Crystal & Space group & Case & Method & Remark & Result \\
\hline
tetragonal ZnRh₂Nb & #123 & lattice parameters set to MoRh₂Zn values & optB86b-vdW & - & density of states within about 0.2 eV of the Fermi level 0.715 states/eV per atom; mean Fermi velocity 5.527 10⁵ m/s \\
hexagonal InIrNb & #189 & - & DFT (LDA) & doubtful: it includes the strain energy of another functional's geometry & energy of formation -0.3 eV/atom \\
hexagonal PdRaO₃ & #186 & - & r²SCAN+D3(BJ) & - & hole mass (harmonic mean over directions) 1.775 m_e \\
Na2CaSnBr6 & R3 & - & MACE-MPA-0 (machine-learned potential) & - & shear modulus (Hill average) 7.80 GPa; Young's modulus (Hill average) 20.65 GPa; elastic constant C11 29.34 GPa; elastic constant C12 14.26 GPa; elastic constant C13 15.22 GPa; elastic constant C33 27.04 GPa \\